Computed values

| Crystal | Space group | Case | Method | Remark | Result |
|---|---|---|---|---|---|
| a-Al2O3 (7.2 OH/nm²) | - | Mo(C6H6)2 adsorbed on a full inhibitor layer of (dimethylamino)trimethylsilane (bound by SiMe3(NMe2) + H* → SiC3H9* + C2H7N; 2.7 per nm²), less one molecule per cell,, 1.11 nm² cell | r²SCAN+rVV10 | one patch of a glass that a learned potential made; the slab has a lower form | minimum C(molecule)–Al(surface) distance 2.94 angstrom; elevation of the precursor's Mo above the highest non-hydrogen atom of the undisturbed layer -0.2 angstrom; net Bader charge of the adsorbed molecule 0.04 e |
| atomic O adsorbed on aminated monoclinic HfO2(001), with 3.8 bridging NH2 and 3.8 bridging OH per nm² | - | coverage 0.95 per nm², reacted: NOH2 (with NH2 from the surface, on Hf) | RPBE-D3//r²SCAN+rVV10 | not checked against measurements; the surface is metastable, as it has a lower form; other products may be lower | reactive chemisorption energy, gas-phase reference (negative = exothermic) -3.33 eV |
| dissociation of adsorbed HCOOH into adsorbed CHOH and O on F-precovered Mo(110) (10.7 F atoms per nm²) | - | 1.12 nm² cell | optB88-vdW//rev-vdW-DF2 | not checked against measurements; the layer rearranges into a higher form than its reference, and a lower one may exist; the layer has a lower arrangement that the search missed | reaction energy for separately adsorbed reactants and products -1.08 eV |
| gas-phase reaction AlBrI2 → AlBrI + I | - | - | r²SCAN+rVV10//PBE0-D3(BJ) | not checked against measurements | enthalpy change for the reaction at 298 K 313.7 kJ mol⁻¹ |
| Ni(tmeda)Cl2* + Al(C2H5)2* → Ni(tmeda)Cl* + Al(C2H5)2Cl* on the Al/Ni-terminated NiAl(110) surface | - | tmeda: tetramethylethylenediamine | RPBE//rev-vdW-DF2 | this method puts whole depositions too far uphill | reaction energy for separately adsorbed reactants and products -0.80 eV |
| amorphous SiO2 with 4.1 OH per nm² | - | Al atom (in C6H20AlN3; bonded to 3 N, and to O of the surface) of reacted Al(NMe2)3 (turned into C6H20AlN3 (with H2 from the slab, on O)), coverage 0.69 per nm² | PBEsol ΔSCF on r²SCAN+rVV10 geometries | not checked against measurements; one small patch, and a learned potential made the glass; the surface is metastable, as it has a lower form; other products may be lower | core-level Al 2p3/2 binding-energy shift (relative to Al bonded to 3 N in gaseous Al(NMe2)3) 1.14 eV |
| reaction Ru(EtCp)2* → Ru(cyclo[C(CHCH3)CHCHCHCH])(EtCp)* + H* on Ru(0001) precovered with 0.6 (EtCp) per nm² | - | 1.59 nm² cell | rev-vdW-DF2 | - | length of the breaking C-H bond in the transition state 1.44 angstrom; ν_imag of the transition state (magnitude, slab frozen) 833 cm^-1; Bader charge on the adsorbate in the transition state (net) -0.13 e; ZPE correction to the forward barrier -0.15 eV |
| gas-phase reaction RuCl2(CO)3 → RuCl2(CO)2 + CO | - | - | a collision-limit estimate on ωB97M-V//PBE0-D3(BJ) with Lindemann falloff | not checked against measurements | log₁₀ k_ub (s⁻¹), upper bound at T = 300 °C and p(N2) = 100 Pa 4.4 |
| reaction ring-C6* → chain-C6* on Al/Sc-terminated Al3Sc(111) | - | chain-C6: a chain of bare carbon atoms, ring-C6: a ring of bare carbon atoms | RPBE//rev-vdW-DF2 | not checked against measurements | reaction energy for separately adsorbed reactants and products 0.48 eV |
| regular Si-Si bond with added H and OH near the interface of SiO2 on Si(001) (model 2) | - | 1.9 Å into the Si from interface 1 | HSE | one site in one model; a lower structure may be missing; not checked against measurements | binding energy (positive if bound) relative to a free H atom and a free OH radical (charge 0 before and after) 5.87 eV; binding energy (positive if bound) relative to a free H atom and a free OH radical (Fermi level at the VBM of Si) 5.87 eV; binding energy (positive if bound) relative to a free H atom and a free OH radical (Fermi level at mid-gap of Si) 5.87 eV; binding energy (positive if bound) relative to a free H atom and a free OH radical (Fermi level at the CBM of Si) 5.87 eV |
| Si(OSiH3)3-H + NH2O⁻ (Si-H cleavage in water, Si native oxide cluster model) | - | 3 further explicit waters, etchant at 1 mol/L, an alternative to the lowest path found, associative path | PBE0-D3(BJ)/SMD//B3LYP-D4 | this method missed its lab check | Gibbs energy of activation at 25 °C taken as the largest increase from the reactants or any preceding minimum 57.7 kJ mol⁻¹ |
| metathesis reaction RuF5 + SiH2Cl2 → RuClF4 + SiH2ClF in the gas phase | - | - | ωB97X-D3(BJ) | - | newly formed Ru–Cl bond distance in product 1 2.14 angstrom; Mayer bond order (MBO) of the newly formed Ru–Cl bond in the first product 1.23; Hirshfeld charge q(Ru) in the first product 0.91 e; new Si–F bond length in the second product 1.59 angstrom; BO_Mayer(Si–F) of the new bond in product 2 1.11; Hirshfeld atomic charge of Si in the second reaction product 0.44 e |
| gas-phase dissociation TaF4(NHtBu) → TaF4 + NHtBu | - | - | B2GP-PLYP-D3(BJ)//ωB97X-D3(BJ) | not checked against measurements | D_0 4.19 eV |
| Au4 cluster on freestanding monolayer MoS2 with one in 16 top S atoms missing | - | lowest form found, unreacted with the surface | rev-vdW-DF2 | the same calculation in r2SCAN+rVV10 missed its lab check | E/atom above the bulk metal 0.91 eV; cluster binding energy per atom with respect to atoms in vacuum (> 0 if bound) 2.46 eV |
| monoclinic HfZrO4 (hafnium zirconate) | Pc, no. 7 | W_Hf center, net spin 1 μB at charge -3 and 0 μB at charge -4 | r²SCAN | a lower electronic state was found; one charge would lose its carrier to a band; such energies were too low in their lab check | E_abs for electron photoemission to the conduction band from q = -4 (vertical) 1.00 eV |
| rhombohedral InGaZnO4 (R3m) with Zr substituting for 25% of the Zn (3.1×10²¹ dopants per cm³) | - | crystal with Ga and Zn in separate layers, periodic array of neutral dopants, at the undoped r2SCAN lattice, no spin-orbit coupling | TASK on r²SCAN geometries | not checked against measurements; the valence band edge is ill-defined | shift on doping of the fourth-lowest level into which the valence band edge splits -0.592 eV; spectral weight of the fourth-lowest level into which the valence band edge splits 32 %; shift on doping of the fifth-lowest level into which the valence band edge splits 6.221 eV; spectral weight of the fifth-lowest level into which the valence band edge splits 9.0 % |
| interstitial N at the coincidence interface of Al3Sc(111) with Si-terminated 3C-SiC(111) | - | one solute atom per 1.16 nm², matched at 4:13 surface cells, rotated by 13.9°, SiC strained by 4.1% and 4.1% | r²SCAN | this method missed its lab check; an idealized interface, with no sites tried inside the SiC; the conductor would break within itself first; includes a transfer of charge that parted faces wouldn't have | Rice-Wang change in work of separation per solute atom, solute on the SiC fracture surface (negative if embrittling) 1.58 eV; ΔW_sep/A, solute on the SiC fracture surface 0.22 J m⁻² |
| adatom of Ti on free-standing puckered monolayer SnS | - | - | dielectric-dependent range-separated hybrid r²SCAN | the same atoms are lower as another defect; an unsure charge correction; such values missed their lab check | (2+/+) level relative to the valence band maximum 1.47 eV; (2+/+) level's depth below the conduction band minimum 1.61 eV; (+2/+1) transition level referenced to vacuum -4.20 eV |
| gas-phase dissociative electron attachment e⁻ + GeMeBr2 → GeMeBr + Br⁻ | - | - | r²SCAN-D4//ωB97X-D3(BJ) | not checked against measurements | thermodynamic energy threshold E_thr at 0 K -1.02 eV |
| beta-gallium sesquioxide | - | Li_Ga center, on the Ga site with 4 O neighbours at a mean 1.84 Å, net spin 3 μB at charge +1 and 2 μB at charge 0, in a metastable form at charge 0 | HISS | the spin is unsure; this method missed its lab check | (+/0) level relative to the valence band maximum 1.77 eV; (+/0) level's depth below the conduction band minimum 3.62 eV |
| PH3 on clean GaAs(110) | - | coverage 0.74 per nm², intact | ωB97M-V//r²SCAN+rVV10 | the same calculation in r2SCAN+rVV10 missed its lab check | E_ad (negative values indicate attraction to the surface) -0.78 eV |
| heavily doped InAs (F-43m) with 3.12% substitution of In by Zn ([Zn] = 5.6×10²⁰ cm⁻³) | - | periodic array of neutral dopants, at the undoped r2SCAN+rVV10 lattice, no spin-orbit coupling | r²SCAN | not checked against measurements | Ω_cell × rms hole–dopant matrix element M_kk′ for k and k′ 0.52 Å⁻¹ apart at 0.24 eV from the band edge 28 eV Å³ |
| gas-phase dissociative ionization e⁻ + SiH(OMe) → Si(OMe)⁺ + H + 2 e⁻ | - | - | r²SCAN-D4//ωB97X-D3(BJ) | not checked against measurements | thermodynamic energy threshold E_thr at 0 K 9.41 eV |
| clean Si(001)-(2×1) surface, ε_xx = ε_yy = +1.5% | - | reaction SiH2Cl2(g) → SiHCl2* + H* (dissociative adsorption) at the two atoms of one dimer (bare Si and bare Si), 2.44 nm² cell | transition-state theory on rev-vdW-DF2//r²SCAN+rVV10 | r2SCAN+rVV10 missed its lab check on barriers | decadic logarithm of the rate per available site in 1/s, from the gas phase over the barrier, at 1 Torr and 400 °C 2.2; decadic logarithm of the rate per available site in 1/s, from the gas phase over the barrier, at 1 Torr and 600 °C 2.0; decadic logarithm of the rate per available site in 1/s, from the gas phase over the barrier, at 1 Torr and 800 °C 2.0; decadic logarithm of the rate per available site in 1/s, from the gas phase over the barrier, at 1 Torr and 1000 °C 2.0; log10 of the surface reaction rate constant in s⁻¹, starting from the adsorbed state, at 400 °C 10.9; log10 of the surface reaction rate constant in s⁻¹, starting from the adsorbed state, at 600 °C 11.2 |
| gaseous ZnClBr | - | name: bromochlorozinc | binary-encounter-Bethe (BEB) theory on Hartree-Fock orbitals with an ωB97M-V threshold | not checked against measurements | total electron-impact ionization cross section at 100 eV 9.26 Å²; total electron-impact ionization cross section at 200 eV 7.36 Å²; total electron-impact ionization cross section at 500 eV 4.47 Å²; total electron-impact ionization cross section at 1000 eV 2.79 Å² |
| amorphous SiC:H with a hydrogen content of 42 at.% (simulation cell Si40C44H60) | - | reaction Si-CH3 + NH3 → Si-NH2 + CH4 of one molecule with one Si-CH3 bond, at one 1.87 Å bond picked for a low transition state, with the attacked Si bonded to 1 H and 3 C, and the leaving C to 3 H and 1 Si at angles of 107°, 112° and 114° to the bond | r²SCAN+rVV10 | not checked against measurements; the glass is a bond-switching model | pre-reaction complex (PRC) formation energy from the free gas molecule and the empty glass host -0.09 eV |
| the gas-phase oxidative addition Co(CO)2(NO) + CH3CH2I → Co(C2H5)I(CO)2(NO) | - | - | ωB97M-V//ωB97X-D3(BJ) | this method missed its lab check on transition metals' reaction enthalpies; spin-contaminated; the path may end in a higher isomer of the product | molar reaction enthalpy Δ_rH at T = 298 K -46.3 kJ mol⁻¹; Gibbs free energy of reaction at 100 °C and 1 bar 20.2 kJ mol⁻¹; Gibbs free energy of reaction at 200 °C and 1 bar 38.9 kJ mol⁻¹; Gibbs free energy of reaction at 300 °C and 1 bar 57.4 kJ mol⁻¹; Gibbs free energy of reaction at 400 °C and 1 bar 75.9 kJ mol⁻¹ |
| amorphous In-Ga oxide (In:Ga = 1:5) | - | O atom (bonded to 3 Ga; 3.64 Å from the defect) at interstitial H (charge +1; as a hydroxyl; nearest metals Ga at 2.3 Å, Ga at 2.4 Å, Ga at 2.5 Å, In at 3.1 Å and In at 3.2 Å) | LAK on r²SCAN geometries | such values missed their lab check; a learned potential made the glass | ¹⁷O quadrupole coupling C_Q (eQV_zz/h) 5.38 MHz |
| a-In2O3 | - | O atom (bonded to 3 In at 2.09 to 2.22 Å), defect-free, quenched sample 1 | r²SCAN with semicore states | such values missed their lab check; a learned potential made the glass | ¹⁷O quadrupole coupling C_Q (eQV_zz/h) -2.98 MHz |
| Al(CH3CH(CH2)CH3)Cl2 adsorbed at the (100) face of RuAl with Al termination | - | - | rev-vdW-DF2 | this method missed its lab check on binding energies | harmonic ΔG_ads at 200 °C, 10 Pa -0.92 eV; harmonic ΔG_ads at 300 °C, 10 Pa -0.63 eV; harmonic ΔG_ads at 400 °C, 10 Pa -0.34 eV |
| tetragonal Al4Ca intermetallic | I4/mmm, no. 139 | V_Ca center | LAK + defect scattering theory | not checked against measurements | average residual resistivity per at.% over crystal directions, dilute limit 5.97 μΩ cm per at.% |
| amorphous Si28B6P4O75 (BPSG, 3 B : 2 P : 14 Si) | - | reaction P-O + NH3 → P-NH2 + H-O of one molecule with one P-O bond, at one 1.56 Å bond picked for a low transition state, with the attacked P bonded to 4 O, and the leaving O to 1 B and 1 P at an angle of 110° to the bond | transition-state theory on r²SCAN+rVV10 | not checked against measurements; the glass is a bond-switching model; other bonds change too; may be several orders of magnitude too high; the highest of 2 saddles; includes a lasting rearrangement of the glass; no tunnelling or back reaction | lg r at 25 °C (reaction frequency r per bond in s⁻¹, gas uptake equilibrated at 1 bar) -10.8 |